{"formula": "MnFe4Pt5", "sg": "P2/m", "xc": "PBE", "remark": "not the ground state", "near-Fermi-level density of states (DOS, window half-width ≈ 0.2 eV) [states/eV per atom]": 0.731, "spin polarization ratio near the Fermi energy [%]": -26.47, "largest on-site spin moment [Bohr magnetons]": 3.481}
{"formula": "monoclinic NSe₃Zn", "sg": "C2/m, #12", "case": "P = 3 GPa", "xc": "PBE+D3(BJ)", "near-Fermi-level density of states (DOS, window half-width ≈ 0.2 eV) [states/eV per atom]": 0.244}